| Formula | Symmetry | Functional | Mean electron effective mass [electron masses] |
|---|---|---|---|
| monoclinic RbCuInCl₆ | C2 | r2SCAN+rVV10 | 11.00 |
| rhombohedral Tl₄Sc₃USe₈ | R3̄m | r2SCAN+rVV10 | 0.78 |
| tetragonal NH₄AgWS₄ | I4̄ | r2SCAN+rVV10 | 1.90 |
| monoclinic Li₄GaTaO₆ | C2 | r2SCAN | 1.30 |
| monoclinic Cs₂ReClF₆ | C2/m | r2SCAN | 7.10 |
| tetragonal FeGa₂Se₄ | I4̄ | r2SCAN | 2.80 |
| rhombohedral KOs(PO₄)₂ | R3̄ | r2SCAN | 5.20 |
| KCuRe2O8 | P-3 | r2SCAN | 3.40 |